Computed values

Task: estimate the r²SCAN result for Ga2O5Ta (P21/c).
Answer: magnetization M 0.00 μB/atom

Task: estimate the r²SCAN result for CrPt2Rh (P4/mmm).
Answer: average volume per atom 14.3 Å³/atom